Simulation summary

Q: What does r²SCAN give for Mg₄Sn₃ (Immm, No. 71) (at 1.5 gigapascals)?
A: The ρ_calc is 4.754 g/cm3, the average distance from each atom to its closest neighbor is 3.099 angstrom and the volume change is -2.840 %.

Task: estimate the PBEsol result for EuPt₅ (P6/mmm, No. 191).
Answer: ρ_calc 17.34 g/cm3, average distance from each atom to its closest neighbor 2.741 angstrom, lattice parameter along the a axis 5.342 angstrom, unit-cell parameter c 4.368 angstrom and avg. 1NN shell distance (Pt site) 2.673 angstrom

Q: What does HSE06+D3 give for ordered GaTe₀.₆₂₅Se₀.₃₇₅ (Pm, No. 6) (Pm ordered phase, 19% dissimilar pairs)?
A: The ρ_calc is 5.199 g/cm3, the average distance from each atom to its closest neighbor is 2.515 angstrom, the lattice parameter along the a axis is 6.849 angstrom, the unit-cell parameter b is 3.962 angstrom, the unit-cell parameter c is 16.86 angstrom and the conventional-cell β is 90.01 degrees.

Task: estimate the HSE06 result for Ba₂CN₂H₂ (P3̄m1, No. 164).
Answer: ρ_calc 3.666 g/cm3, average distance from each atom to its closest neighbor 2.048 angstrom, lattice parameter along the a axis 4.382 angstrom, unit-cell parameter c 8.625 angstrom and average distance from the Ba site to its 7 nearest neighbors 2.756 angstrom

Q: What does r2SCAN+D3(BJ) give for InSnS (R3̄m, No. 166)?
A: The ρ_calc is 5.037 g/cm3, the average distance from each atom to its closest neighbor is 2.640 angstrom, the lattice parameter along the a axis is 4.231 angstrom, the unit-cell parameter c is 33.88 angstrom and the average distance from the S site to its 3 nearest neighbors is 2.599 angstrom.

Q: What does PBEsol give for Ni₅Co₂Ag₄ (Cm, No. 8)?
A: The ρ_calc is 9.994 g/cm3, the average distance from each atom to its closest neighbor is 2.467 angstrom, the lattice parameter along the a axis is 13.42 angstrom, the unit-cell parameter b is 3.730 angstrom, the unit-cell parameter c is 5.797 angstrom and the conventional-cell β is 105.1 degrees.

Q: What does r²SCAN give for TaWNb₂Si₄Sb₄ (I4mm, No. 107)?
A: The ρ_calc is 8.830 g/cm3, the average distance from each atom to its closest neighbor is 2.688 angstrom, the lattice parameter along the a axis is 5.167 angstrom, the unit-cell parameter c is 16.20 angstrom and the average distance from the Sb site to its 9 nearest neighbors is 3.030 angstrom.

Q: What does r²SCAN give for LaFeIrSn₂ (I4̄m2, No. 119) (remark: not the ground state)?
A: The ρ_calc is 9.258 g/cm3, the average distance from each atom to its closest neighbor is 2.788 angstrom, the lattice parameter along the a axis is 4.514 angstrom, the unit-cell parameter c is 10.99 angstrom and the average distance from the Sn site to its 4 nearest neighbors is 2.609 angstrom.